At the r2SCAN level, tetragonal PbTiO2Te (I4mm, #107) (pressure: 5 GPa) shows a density of electronic states g(E) within roughly 0.2 eV on either side of the Fermi level of 0.261 states/eV per atom.
At the PBEsol level, B2 silver fluoride (-1% biaxial strain parallel to (001)) shows a strain-induced change in total energy of 1.056 meV per atom and an average in-plane normal stress (+ tensile, − compressive) of -1.072 GPa.
At the PBE level, rhombohedral GeSi5C5Sn (R3, #146) (+2% biaxial strain parallel to (0001)) shows a min. optical phonon freq. at Γ (imag. as negative) of 136.3 cm-1, a ⟨ε_∞⟩ of 9.614 and an isotropically averaged refractive index n(λ → ∞) of 3.101.
At the PW91 level, orthorhombic GeSi3 (Fmm2, #42) (-2% biaxial strain parallel to (100)) (remark: doubtful: the gap is so narrow that the bands may be crossed or inverted) shows a calculated minimum direct band gap of 0.054 eV.
At the HSE06@PBE level, orthorhombic Hf3ZrO8 (Amm2, #38) (uniaxial strain ∥ [001]: +1%) shows a calculated VBM–CBM gap of 6.46 eV.
According to MACE-MPA-0 (machine-learned potential), CoNi4Si10 (C2/m) (-0.5% biaxial strain in the (001) plane) has a cell volume per atom of 13.3 A^3/atom.
At the PBE+D3(BJ) level, rhombohedral Au6GaAlF12 (R-3m, #166) (remark: doubtful: the gap is so narrow that the bands may be crossed or inverted) shows a calculated minimum direct band gap of 0.135 eV.
According to PET-OMat-S (machine-learned potential), trigonal LiAg2 (P-3m1, #164) has a cell volume per atom of 16.9 A^3/atom.